Within GGA-PBEsol, the (1 1 0) MoSi2-type CuHf2 surface (d_slab = 11.0 Å) is found to have a vacuum work function of 4.1 eV.

Within r²SCAN, the (010) surface of CoFe (space group Cmme) (7.9 Å film) is found to have a vacuum work function of 4.9 eV.

the (0 1 0) PtIrSi2 surface (space group P21/m) (d_slab = 3.6 Å) was studied in r²SCAN, where its vacuum work function equals 4.8 eV.

A sheet of WMoO6 (space group Amm2) (2 layers) was studied in rev-vdW-DF2 (remark: doubtful), where its vacuum work function equals 8.9 eV.